formula, space group, case, theory, remark, result
MnAlSn, I4mm, -, DFT-PBEsol, -, polycrystalline shear modulus in the Voigt-Reuss-Hill approximation 89.61 GPa; Young's modulus E in the Hill approximation 220.8 GPa; second-order elastic constant C11 235.5 GPa; second-order elastic constant C12 83.94 GPa; second-order elastic constant C13 100.7 GPa
anti-ThCr2Si2-type Gd₂BiO₂, -, -2% biaxial strain in the (001) plane, CHGNet 0.3.0 (machine-learned potential), without LO-TO splitting, ω_max(Γ) 465 cm⁻¹
SrZn₂P₂, I4/mmm, -, TM, -, volume 19.4 Å³/atom
Hf3Fe2CoPt6, C2/m, -, DFT-r2SCAN, -, density ρ 16.94 g/cc; mean nearest-neighbour distance 2.769 Å; lattice constant a 9.663 Å; cell length b 5.576 Å; unit-cell parameter c 6.829 Å; cell angle beta (conventional cell) 90.12 deg
Ag₂InBO₄, I4̄, -, WC, -, theoretical E_gap 0.00 eV
Cu₃VS₃Se, R3m, +0.75% uniaxial strain along [11-20], DFT-r2SCAN, without LO-TO splitting, ω_max(Γ) 446 cm⁻¹
Y₃Rh₂Ag, P4/mmm, -, DFT-r2SCAN, -, E_form -0.71 eV per atom
Ti₃Pt₂CoAl₃, P6̄2m, -, r2SCAN+rVV10, -, volume 14.9 Å³/atom
Na₂CrOCl₅, Cm, -, PET-OMat-S (machine-learned potential), -, volume 26.0 Å³/atom
Sr2LaHfO6, C2/m, -, DFT-PBEsol, -, polycrystalline shear wave velocity 2.502 km s⁻¹; θD from elastic constants 336.4 K
YPt₂Si₂, I4/mmm, -, DFT-r2SCAN, -, volume 17.1 Å³/atom
MnS, Cmc2₁, -, optB88-vdW+U+SOC, -, total magnetic moment per atom 0.00 μB per atom
tetragonal MgH₂, -, at 1.5 GPa, HSEsol, -, theoretical E_gap 4.68 eV
GaAlTe₃, Cmc2₁, -, MACE-MPA-0+D3(BJ) (machine-learned potential), -, E_form -0.33 eV per atom
epsilon-W₂C, -, -, DFT-PBEsol, -, N(E) within ~0.2 eV of EF 0.553 states/eV per atom
CoAg₃C₆P₆, P3̄1m, -, DFT-PBEsol, -, lowest Γ-point phonon frequency excluding acoustic modes (imaginary reported as negative) -56.85 cm⁻¹; mean electronic dielectric constant ε∞ 8.596; long-wavelength index of refraction (isotropic average) 2.932